CsDyCdTe3 (Cmcm): theory against experiment

Density
- calculated, HSEsol: 5.98 g/cm³
- calculated, r2SCAN+rVV10: 5.95 g/cm³
- lab: 5.956 g/cm³ (orthorhombic, calculated from X-ray cell)